{"formula": "Ta₄Be₂C₅", "sg": "P3̄m1", "xc": "r²SCAN", "formation energy [eV/atom]": -0.6}
{"formula": "ZnSc₈Hf₆N₁₅", "sg": "C2/m", "xc": "r²SCAN", "formation energy [eV/atom]": -2.0}
{"formula": "Y₄C₂Se", "sg": "R3̄m", "xc": "vdW-DF3-opt2", "formation energy [eV/atom]": -0.9}
{"formula": "BiSb₂Te", "sg": "R3m", "xc": "r2SCAN+rVV10", "formation energy [eV/atom]": 0.0}
{"formula": "NbRuB", "sg": "Pmma", "xc": "r²SCAN", "formation energy [eV/atom]": -0.6}
{"formula": "RaPbO₃", "sg": "I4/mcm", "xc": "r²SCAN", "formation energy [eV/atom]": -1.8}
{"formula": "YFe₄P₁₂", "sg": "Im3̄", "xc": "r²SCAN", "formation energy [eV/atom]": -0.5}
{"formula": "SrNi₂Ge", "sg": "P6₃/mmc", "xc": "GGA-PBEsol", "formation energy [eV/atom]": -0.4}
{"formula": "CuAsTe2", "sg": "Pnma", "xc": "HSE06+D3", "formation energy [eV/atom]": 0.0}
{"formula": "ordered Hf₀.₅Zr₀.₅RuTe", "sg": "P4̄m2", "xc": "r²SCAN", "formation energy [eV/atom]": -0.8}
{"formula": "La₂Sc₂O₅", "sg": "Pnma", "xc": "r²SCAN", "formation energy [eV/atom]": -3.5}
{"formula": "SrCu₁₀O₆", "sg": "Pnna", "xc": "r2SCAN+U", "formation energy [eV/atom]": -0.9}
{"formula": "GaAl3As4", "sg": "P-43m", "xc": "HSE", "formation energy [eV/atom]": -0.6}
{"formula": "SrClF₃", "sg": "P6̄m2", "xc": "PBE0", "formation energy [eV/atom]": -2.5}
{"formula": "SrDyAuSe₃", "sg": "Pnma", "xc": "r2SCAN+rVV10", "formation energy [eV/atom]": -1.7}
{"formula": "TiCuGe", "sg": "Pnma", "xc": "r2SCAN+rVV10", "formation energy [eV/atom]": -0.5}